Task: estimate the DFT (r2SCAN) result for tetragonal La₂Ag₂O₂SeS (P4mm).
Answer: high-frequency dielectric constant 6.48, ionic dielectric constant 17.3, n 2.54, optical birefringence 0.076, below-gap reflectance 0.190 and electronic dipole polarizability 24.0 Å³ per formula unit

Q: What does hybrid DFT (HSE06) give for monoclinic Cs₂Li₃I₅ (C2/m)?
A: The high-frequency dielectric constant is 3.15, the n is 1.77, the optical birefringence is 0.016, the below-gap reflectance is 0.078 and the electronic dipole polarizability is 37.7 Å³ per formula unit.

Task: estimate the hybrid DFT (HSE06) result for rhombohedral Ba₂TeSe (R3̄m).
Answer: high-frequency dielectric constant 5.01, n 2.24, optical birefringence 0.005, below-gap reflectance 0.146 and electronic dipole polarizability 21.6 Å³ per formula unit

Task: estimate the hybrid DFT (HSE06) result for orthorhombic Ba₄BiSbO₈ (Cmmm).
Answer: high-frequency dielectric constant 4.22, n 2.05, optical birefringence 0.027, below-gap reflectance 0.119 and electronic dipole polarizability 30.6 Å³ per formula unit

Q: What does hybrid DFT (HSE06) give for orthorhombic SrPbGeO₄ (P2₁2₁2₁)?
A: The high-frequency dielectric constant is 3.79, the n is 1.95, the optical birefringence is 0.034, the below-gap reflectance is 0.103 and the electronic dipole polarizability is 12.6 Å³ per formula unit.

Task: estimate the hybrid DFT (HSE06) result for Li4TaN3 (Ibca).
Answer: high-frequency dielectric constant 4.65, n 2.16, optical birefringence 0.088, below-gap reflectance 0.134 and electronic dipole polarizability 10.9 Å³ per formula unit

Q: What does hybrid DFT (HSE06) give for thortveitite-type Mn₂V₂O₇?
A: The high-frequency dielectric constant is 4.94, the n is 2.22, the optical birefringence is 0.061, the below-gap reflectance is 0.144 and the electronic dipole polarizability is 18.9 Å³ per formula unit.

Q: What does hybrid DFT (HSE06) give for cubic InAl₃As₄ (P4̄3m)?
A: The high-frequency dielectric constant is 8.82, the n is 2.97, the optical birefringence is 0.000, the below-gap reflectance is 0.246 and the electronic dipole polarizability is 33.3 Å³ per formula unit.